DFT results

Crystal	Space group	Method	Shear elastic modulus [GPa]	Young's modulus [GPa]
BaPd3Zn2	P6/mmm	r²SCAN	45	116
K2SnO3	Pnma	r²SCAN	25	64
La5Cu2	C2/c	r²SCAN	11	29
Ca2Rh2As	Fdd2	r²SCAN	33	86